DFT results

With HSE06, we obtain for the neutral V(Ni) defect (12-fold site) in tetragonal Ni₆In₂C (P4/mmm) (36-atom supercell, referenced to the pure elements) (remark: doubtful: it includes the strain energy of another functional's geometry) a formation energy of 0.6 eV.